Computed values

triclinic SnSc2FeO6 (P1, No. 1) was studied in r²SCAN+U, where its ∂E_g/∂p equals 6.1 meV/GPa, its calculated V(dE_g/dV) equals -1.08 eV, its calculated hydrostatic deformation potential of the lowest direct gap (dE/d ln V) equals -1.08 eV, its log-log slope of magnetic moment versus volume equals 0.01 and its incompressibility K equals 176 GPa.